First-principles data

optB86b-vdW on r2SCAN geometries gives vacancy-mediated iron diffusion in TiRu (No. 221) (substituting for Ti, as a complex with a vacant Ti site) (remark: not checked against measurements) a solute-vacancy binding energy (positive if they attract) of -0.18 eV. optB86b-vdW on r2SCAN geometries predicts that vacancy-mediated copper diffusion in AlOs (No. 221) (substituting for Al, as a complex with a vacant Al site) (remark: not checked against measurements; in the lowest pair an atom of Os has filled the Al vacancy and left its own site empty) has a solute-vacancy binding energy (positive if they attract) of 0.22 eV. RPBE on r2SCAN geometries predicts that vacancy-mediated rhenium diffusion in trimolybdenum silicide (No. 223) (substituting for Mo, as a complex with a vacant Mo site) (remark: not checked against measurements) has a solute-vacancy binding energy (positive if they attract) of 0.17 eV. PBEsol on r2SCAN geometries predicts that Au migration by the vacancy mechanism in ZrSi2 (Cmcm) (on Si's site, paired with a vacancy of Si, axes c < a < b) (remark: not checked against measurements) has a solute-vacancy binding energy (positive if they attract) of -0.21 eV. r2SCAN predicts that vacancy-mediated zinc diffusion in zirconium monocarbide (No. 225) (substituting for Zr, as a complex with a vacant Zr site) (remark: not checked against measurements) has a solute-vacancy binding energy (positive if they attract) of 2.90 eV. r2SCAN predicts that vacancy-mediated vanadium diffusion in tantalum heminitride (No. 162) (substituting for Ta, as a complex with a vacant Ta site) (remark: not checked against measurements) has a solute-vacancy binding energy (positive if they attract) of 0.16 eV. PBEsol on r2SCAN geometries gives vacancy-mediated yttrium diffusion in trinickel silicide (No. 221) (substituting for Ni, as a complex with a vacant Ni site) (remark: not checked against measurements) a solute-vacancy binding energy (positive if they attract) of 1.44 eV. optB86b-vdW on r2SCAN geometries gives vacancy-mediated zinc diffusion in Al<sub>3</sub>Ni<sub>2</sub> (No. 164) (substituting for Ni, as a complex with a vacant Ni site) (remark: not checked against measurements) a solute-vacancy binding energy (positive if they attract) of 0.11 eV.